Calculated properties

Calculations on the reaction Al(N(CH3)2)(CH3)* → Al(N(CH3)2)* + CH3* on Mo(321) with RPBE//rev-vdW-DF2 yield an Ea from the adsorbed reactant of 0.26 eV.
Calculations on the dissociation step c-CH(O)CHCHCHCH(ad) → c-C5H5(ad) + O(ad) on ruthenium (0001) with r2SCAN+rVV10//rev-vdW-DF2 (remark: the same calculation in rev-vdW-DF2 missed its lab check) yield an Ea from the adsorbed reactant of 0.25 eV.
With r2SCAN+rVV10//rev-vdW-DF2, we obtain for SiH₃OC(CH₃)(CHC(CH₃)(O))(a) → SiH₂OC(CH₃)(CHC(CH₃)(O))(a) + H(a) on iridium(211) (remark: the same calculation in rev-vdW-DF2 missed its lab check; a lower, chelated state may have been missed; it probably has a faster way to split; the saddle is mainly another motion than the bond's breaking) an Ea from the adsorbed reactant of 0.19 eV.
With r2SCAN+rVV10//rev-vdW-DF2, we obtain for the surface reaction CH₃CH₂OH_ads → CH₃CHOH_ads + H_ads on single-crystal Rh(111) (remark: the same calculation in rev-vdW-DF2 missed its lab check; the slab's lower magnetic state isn't used) an Ea from the adsorbed reactant of 0.71 eV and a transition-state level on the energy profile, with the gas-phase reactant as zero of -0.24 eV.
Calculations on decomposition of adsorbed COH to adsorbed OH and adsorbed atomic carbon on Al-terminated RuAl(100) with r2SCAN+rVV10//rev-vdW-DF2 (remark: the same calculation in rev-vdW-DF2 missed its lab check) yield an Ea from the adsorbed reactant of 0.05 eV.